DFT results

formula  space group  case  method  remark  result
interstitial O$_2$ molecule in InGaZnO$_4$ (amorphous)  -  at a site beside a void where it rests at charge 0 as a triplet O2 molecule, with O bonded to no metal, and O bonded to Zn at 2.25 Å, Fermi level at the conduction band minimum, against O2 gas  DFT (r2SCAN)  a learned potential made the glass; not checked against measurements, and a related check on crystals missed; without dispersion; one site in one model  charged-state formation energy (q = 0) 1.12 eV; charged-state formation energy (q = -1) 0.59 eV; charged-state formation energy (q = -2) 0.42 eV
dissociation of adsorbed MoOI$_4$ into MoI$_4$* and O* on Si-terminated t-MoSi$_2$(112) (tetragonal)  -  -  RPBE//rev-vdW-DF2  this method puts whole depositions too far uphill; the surface itself rearranges  reaction energy for separately adsorbed reactants and products 0.05 eV
2H-WS$_2$  P6$_3$/mmc  H–H defect pair (H$_{i}$–H$_{i}$), 2H polytype, at the measured lattice, charge 0, atom: W with 6 S at 2.38 to 2.41 Å, 4.7 Å from the defect  HSE06 ΔSCF on r2SCAN geometries  such values missed their lab check, which had only other elements  W 4f core-electron binding energy shift (ΔCEBE) relative to the pristine lattice -0.03 eV
α-cristobalite SiO2(101) with 4.9 single silanols per nm²  -  reaction O-SiHCl2* + H → O-SiHCl* + HCl (ligand's removal by a hydrogen atom; following O-H* + SiHCl3 → O-SiHCl2* + HCl; the grafted Si is bonded to one O of the surface), 1.63 nm² cell  transition-state theory on HSE06-D3(BJ)//r2SCAN+rVV10  not checked against measurements  log10 of the reaction rate per free site (s⁻¹) from the gas phase at 1 Torr and 100 °C -4.3; log10 of the reaction rate per free site (s⁻¹) from the gas phase at 1 Torr and 200 °C -2.2; log10 of the reaction rate per free site (s⁻¹) from the gas phase at 1 Torr and 300 °C -0.9; log10 of the reaction rate per free site (s⁻¹) from the gas phase at 1 Torr and 400 °C 0.1
gaseous MoCl(NH2)⁺  -  cation of: amidochloromolybdenum  ωB97M-V//ωB97X-D3(BJ)  -  ground-state multiplicity 4
H-precovered Ge$_{0.875}$Sn$_{0.125}$(001)-(2×1), reaction site excepted, under −1.9% epitaxial strain to match Ge  -  reaction SiHCl3(g) → SiHCl2* + Cl* (dissociative adsorption) at the two atoms of one dimer (bare Ge and bare Ge), 2.56 nm² cell  rev-vdW-DF2//r2SCAN+rVV10  not checked against measurements; one random arrangement of the alloy  adsorption energy of the reactant before it reacts (negative values mean binding) -0.35 eV; reaction energy ΔE, separated reactants → product -1.19 eV
non-crystalline Ta$_{36}$Al$_{54}$N$_{10}$  -  melt-quenched  DFT-PBEsol  a learned potential made the glass  N(E$_F$) 0.46 states/(eV atom)
NiSi  Pnma  S atom occupying a Si lattice site (S$_{Si}$)  r2SCAN + defect scattering theory  not checked against measurements  orientationally averaged specific residual resistivity (dilute limit) 15.7 μΩ cm per at.%; a-axis residual resistivity per atomic percent in the dilute limit 14.0 μΩ cm per at.%; b-axis residual resistivity per atomic percent in the dilute limit 15.0 μΩ cm per at.%; c-axis residual resistivity per atomic percent in the dilute limit 18.0 μΩ cm per at.%
β-Si$_3$N$_4$  -  H–P defect pair (H$_{i}$–P$_{Si}$), charge +1, spin 1/2, about C1 symmetry, nucleus: N with 3 Si at 1.73 to 1.75 Å, 2.41 Å from the atom with the most spin  r2SCAN on HSE06 geometries  this charge is never the stable one  quadrupolar coupling constant C$_Q$ for nitrogen-14 -2.28 MHz; Voronoi spin population of the atom 0.051 electrons
HfZrO4  Pc  interstitial N, polar orthorhombic phase, Hf and Zr in alternate (001) planes, charge +3  DFT (r2SCAN)  such values missed their lab check  initial-state ΔBE(O 1s) w.r.t. perfect crystal (one atom at r = 1.4 Å from defect center, 3rd highest value of 3 site types at this r) 3.10 eV; initial-state O 1s core-level shift (ΔBE) from pristine bulk for one atom in the shell 1.4 Å from the defect center, ranked 2nd of the shell's 3 site classes by decreasing value 3.16 eV; initial-state ΔE$_B$(O 1s), defective minus perfect crystal, for a single atom 1.4 Å from the defect centre (highest signed value of 3 site types there) 3.41 eV; initial-state O 1s BE shift vs. pristine bulk (one atom at 2.5 Å from the defect center, lower-valued of 2 distinct environments there) 0.29 eV; O 1s BE(defective) − BE(pristine), initial state only, single atom, higher-valued of 2 kinds of site at 2.5 Å from the defect centre 0.53 eV; initial-state shift in O 1s core-electron binding energy (ΔCEBE) from its perfect-crystal value, for a single atom 2.9 Å from the defect center 0.43 eV
substitutional N on the O site in amorphous In-Ga-O (In:Ga = 3:1)  -  at an O site originally bonded to Ga at 2.01 Å, In at 2.07 Å, In at 2.08 Å, In at 2.28 Å, Fermi level at the conduction band minimum, against ½N2 and ½O2  HISS  a learned potential made the glass; not checked against measurements, and a related check on crystals missed; a single hole may be bound too weakly; one site in one model  charged-state formation energy (q = 0) 4.95 eV
gas-phase dipolar dissociation e⁻ + CF$_3$CO → CF$_3$⁻ + CO⁺ + e⁻  -  parent molecule: trifluoroacetyl radical  ωB97M-V//ωB97X-D3(BJ)  not checked against measurements  thermochemical onset at 0 K 12.65 eV